First-principles data

Compound	Symmetry	System	Theory	Remark	Result	measured
HfY2CaSe6	Fdd2, no. 43	-	r²SCAN+rVV10	-	magnetic moment per atom 0.00 μB/atom	-
Pt6NiCoMn8	Cmmm, no. 65	-	r²SCAN	-	enthalpy of formation -0.60 eV per atom	-
W2Y4CaO12	C2/m, no. 12	-	r²SCAN	-	enthalpy of formation -3.30 eV per atom	-
CuAl3PN5	P-421m	(105) surface	r²SCAN	-	surface energy per unit area 2.47 J m⁻²	-
Nb4Ta26CsS4	P4/mmm, no. 123	-	r²SCAN	-	average surface energy γ_avg of the Wulff particle 0.63 J m⁻²; area fraction of the dominant facet family in the Wulff shape 80 %; equilibrium crystal shape (ECS) flatness 7.21; elongation of the equilibrium crystal habit 1; Wulff shape sphericity Ψ 0.52; energy of formation of a 5 nm nanocrystal -0.126 eV per atom	-
GaO	R-3m, no. 166	-	rev-vdW-DF2	-	ρ 5.40 g/cm³; energy above the convex hull of competing phases 146 meV per atom	-
Ba6SnO2	C2/m	-	r²SCAN+rVV10	the magnetic order is undecided	maximum atomic magnetic moment μ_max 0.04 μB; magnetization 0.05 T; absolute value of the spin polarization at EF 1 %	-
HgBa3Te3	P4/nmm, no. 129	neutral tellurium-site vacancy (V_{Te}), μ_Te at the Te-rich limit	r²SCAN+rVV10	-	formation energy 3.56 eV	-
Pd5SrP3	Cmcm, no. 63	-	r²SCAN	-	average volume per atom 17.0 A^3/atom	-
zincblende BP	F-43m, no. 216	-	HSE06	-	calculated Eg 1.96 eV	band gap = 2.0 eV (zinc blende)
SnPbGa3Hf10C6	P3m1, no. 156	-	r²SCAN	-	magnetic moment per atom 0.00 μB/atom	-
CuSr2O3	Immm, no. 71	-	r²SCAN+U	-	magnetic moment per atom 0.00 μB/atom	-
Nd2GeS	C2/c, no. 15	-	r²SCAN+rVV10	-	ρ 6.28 g/cm³; energy above the convex hull of competing phases 19 meV per atom; density of states at the Fermi level 0.21 per eV per atom	-
K2Si2O5	Pccn	-	r²SCAN	-	average surface energy γ_avg of the Wulff particle 0.57 J m⁻²; area fraction of the dominant facet family in the Wulff shape 54 %; equilibrium crystal shape (ECS) flatness 1.07; elongation of the equilibrium crystal habit 2.54; Wulff shape sphericity Ψ 0.82; energy of formation of a 5 nm nanocrystal -2.616 eV per atom	-
Hf9Zn8N18	P3m1, no. 156	-	r²SCAN	-	average volume per atom 12.4 A^3/atom	-
Zr5Si2P2	Cmce, no. 64	-	r²SCAN	-	ρ 5.78 g/cm³; energy above the convex hull of competing phases -7 meV per atom; crystal binding energy relative to isolated atoms 6.17 eV per atom; density of states at the Fermi level 0.29 per eV per atom	-
CuAl	P2/m	(20-1) surface	r²SCAN	-	surface energy per unit area 0.90 J m⁻²	-
GaSCl	P3c1, no. 158	(10-13) facet	r²SCAN+D4	-	surface energy per unit area 0.29 J m⁻²	-
AuMnS2	P-6m2, no. 187	-	r²SCAN	-	shear modulus G 28 GPa; Young's modulus 73 GPa	-
Al5AgS8	F-43m, no. 216	-	derived from HSE06, and from the study of doping limits (r²SCAN+rVV10, against HSE06's band edges)	-	width of the Fermi-level window between the doping limits 0.52 eV	-
Cu4CoGe	P21/m, no. 11	(010) facet	r²SCAN	-	work function 4.81 eV	-
Co3NaGeO8	R-3m, no. 166	-	r²SCAN	-	average surface energy γ_avg of the Wulff particle 0.64 J m⁻²; area fraction of the dominant facet family in the Wulff shape 52 %; equilibrium crystal shape (ECS) flatness 3.29; elongation of the equilibrium crystal habit 1; Wulff shape sphericity Ψ 0.74; energy of formation of a 5 nm nanocrystal -1.362 eV per atom	-
Ba3Pb2O3	Cmcm	-	r²SCAN+rVV10	-	enthalpy of formation -2.10 eV per atom	-
Sr3Mg5Se8	R-3m	-	DD-RSH-CAM with spin-orbit coupling	-	calculated Eg 3.45 eV	-